Simulation summary

Formula & Space group & observed & Theory & Result \\
\hline
calcium ferrite-type CaAl$_{2}$O$_{4}$ & - & CaAl2O4 (orthorhombic): formation enthalpy -2326 kJ/mol & the RPA on formation and cohesion (on r2SCAN's orbitals) & RPA atomization energy per atom 5.92 eV per atom; compound formation energy from RPA total energies -3.37 eV per atom \\
W7Mo & R-3m & - & the RPA on formation and cohesion (on r2SCAN's orbitals) & RPA atomization energy per atom 8.15 eV per atom; compound formation energy from RPA total energies 0.02 eV per atom \\
SrScZrAs$_{3}$ & P2$_{1}$/m & - & the RPA on formation and cohesion (on r2SCAN's orbitals) & RPA atomization energy per atom 4.62 eV per atom \\
Mo$_{2}$B$_{2}$O$_{9}$ & C2 & - & the RPA on formation and cohesion (on r2SCAN's orbitals) & RPA atomization energy per atom 5.60 eV per atom; compound formation energy from RPA total energies -2.07 eV per atom \\
AlB2-type tantalum diboride & P6/mmm & cohesive energy 502.9 kcal/mol (derived from formation enthalpy at 298 K), formation enthalpy -0.72274 eV/atom (298 K) & the RPA on formation and cohesion (on r2SCAN's orbitals) & RPA atomization energy per atom 7.08 eV per atom; compound formation energy from RPA total energies -0.66 eV per atom \\
FeCo$_{2}$Al$_{8}$ & Immm & - & the RPA on formation and cohesion (on r2SCAN's orbitals) & RPA atomization energy per atom 3.79 eV per atom \\
Pd$_{2}$SnS$_{12}$ & P-1 & - & the RPA on formation and cohesion (on r2SCAN's orbitals) & RPA atomization energy per atom 3.04 eV per atom \\
B6S & Pmna & - & the RPA on formation and cohesion (on r2SCAN's orbitals) & RPA atomization energy per atom 5.51 eV per atom; compound formation energy from RPA total energies -0.32 eV per atom \\